First-principles data

- Zn2SSe (P-4m2), +2.4% biaxial strain in the (110) plane: PET-OMat-S+D3(BJ) (machine-learned potential) lowest zone-center optical phonon frequency (negative if imaginary) 75.42 1/cm
- MgC12, sheet: PET-OMat-S (machine-learned potential) lowest zone-center optical phonon frequency (negative if imaginary) 41.70 1/cm
- ordered GaSe0.5S0.5, atomically thin sheet: PBE lowest zone-center optical phonon frequency (negative if imaginary) 60.81 1/cm
- Bi2Cd2O7 (C2/m, monoclinic): PET-MAD-S 1.6 (machine-learned potential) lowest zone-center optical phonon frequency (negative if imaginary) -71.67 1/cm
- ordered In0.25Ga0.25Al0.5Sb (R3m, rhombohedral): SevenNet-l3i5 (machine-learned potential) lowest zone-center optical phonon frequency (negative if imaginary) 27.97 1/cm
- B11 TiAg (P4/nmm): MACE-MPA-0 (machine-learned potential) lowest zone-center optical phonon frequency (negative if imaginary) 85.10 1/cm
- wurtzite gallium(III) phosphide (P6_3mc, hexagonal): PBEsol lowest zone-center optical phonon frequency (negative if imaginary) 72.23 1/cm
- Al2SeS (Pmn21), -0.5% uniaxial strain along [001]: PBE lowest zone-center optical phonon frequency (negative if imaginary) 62.40 1/cm, average high-frequency dielectric constant 6.218
- BeTe2Zn (P3m1, trigonal): PBEsol lowest zone-center optical phonon frequency (negative if imaginary) 49.22 1/cm, average high-frequency dielectric constant 8.068, mean long-wavelength refractive index 2.840
- AlNaS2 (I4_1/amd, tetragonal): PBE+D3 (remark: doubtful) lowest zone-center optical phonon frequency (negative if imaginary) -193.7 1/cm
- cubic zirconium mononitride, (001) in-plane biaxial strain of -1.5%: LDA lowest zone-center optical phonon frequency (negative if imaginary) 497.9 1/cm
- titanium(IV) sulfide (TiS2) (P-3m1, trigonal): GFN1-xTB (tight binding) (remark: doubtful: it relaxed to a cell whose proportions differ from the given one's by over 8%) lowest zone-center optical phonon frequency (negative if imaginary) 227.0 1/cm
- Si5Sn (P3m1, trigonal): PBE lowest zone-center optical phonon frequency (negative if imaginary) 67.37 1/cm
- CuK2NbO4 (P-6m2, hexagonal): MACE-MPA-0 (machine-learned potential) lowest zone-center optical phonon frequency (negative if imaginary) -87.45 1/cm
- Re3V3Pt2 (P-6m2): PET-OMat-S (machine-learned potential) lowest zone-center optical phonon frequency (negative if imaginary) 77.32 1/cm
- AlEuGe (P-6m2, hexagonal): r²SCAN lowest zone-center optical phonon frequency (negative if imaginary) 64.58 1/cm
- indium monosulfide (InS) (C2/m, monoclinic), (001) in-plane biaxial strain of -1%: r²SCAN+rVV10 lowest zone-center optical phonon frequency (negative if imaginary) 66.49 1/cm
- Al2LuO6Y (P-3m1, trigonal): PBEsol lowest zone-center optical phonon frequency (negative if imaginary) 94.30 1/cm, average high-frequency dielectric constant 3.873, mean long-wavelength refractive index 1.968, optical birefringence (extraordinary minus ordinary) -0.050
- Co6MoNb (P-6m2, hexagonal): SevenNet-l3i5 (machine-learned potential) lowest zone-center optical phonon frequency (negative if imaginary) 85.51 1/cm
- ordered CdS0.25Se0.5Te0.25 (Pm, monoclinic): PBE lowest zone-center optical phonon frequency (negative if imaginary) 27.09 1/cm
- BaO9Sr2Zr3 (Cmmm, orthorhombic): MACE-MPA-0 (machine-learned potential) lowest zone-center optical phonon frequency (negative if imaginary) -107.0 1/cm
- zincblende zinc(II) selenide, (001) in-plane biaxial strain of +3%: PBEsol lowest zone-center optical phonon frequency (negative if imaginary) 198.8 1/cm
- MgAgAs-type AuScSn, -1.5% axial strain in the [001] direction: CHGNet 0.3.0+D3(BJ) (machine-learned potential) lowest zone-center optical phonon frequency (negative if imaginary) 101.5 1/cm
- HgS4Sc2 (P-42m, tetragonal): PBE lowest zone-center optical phonon frequency (negative if imaginary) 41.49 1/cm, average high-frequency dielectric constant 5.998, mean long-wavelength refractive index 2.449
- Cu6S3SeTe2 (P3m1): PET-OMat-S (machine-learned potential) lowest zone-center optical phonon frequency (negative if imaginary) 23.69 1/cm
- ordered Sn0.5Ge0.5O2 (Cmmm, orthorhombic), (010) in-plane biaxial strain of -3%: PBE lowest zone-center optical phonon frequency (negative if imaginary) 45.09 1/cm
- SrCaSn2O6 (P4/mmm): CHGNet 0.3.0 (machine-learned potential) lowest zone-center optical phonon frequency (negative if imaginary) -196.3 1/cm
- CsF6Rb2Sc (I4/m, tetragonal): SevenNet-l3i5 (machine-learned potential) lowest zone-center optical phonon frequency (negative if imaginary) -50.15 1/cm
- CdPbS3Sn (I4mm, tetragonal): PET-OMAD-S (machine-learned potential) lowest zone-center optical phonon frequency (negative if imaginary) -27.76 1/cm
- HfMoN2 (P-6m2, hexagonal), at p = 12 GPa: PBE lowest zone-center optical phonon frequency (negative if imaginary) 155.3 1/cm
- As2B3Ga3Sb4 (Cm, monoclinic): PET-OMAD-S (machine-learned potential) lowest zone-center optical phonon frequency (negative if imaginary) 51.73 1/cm
- ordered In0.5Ga0.5Sb (P3m1, trigonal), (10-10) in-plane biaxial strain of -3%, no out-of-plane cell relaxation: PET-MAD-S 1.6 (machine-learned potential) lowest zone-center optical phonon frequency (negative if imaginary) 34.89 1/cm